The (001) facet of Al2GeS in #122 was studied in r2SCAN+rVV10, where its specific surface energy equals 1.1 J m⁻². Within DFT (r2SCAN), the (110) facet of Li3PO4 in #218 is found to have a specific surface energy of 0.5 J m⁻².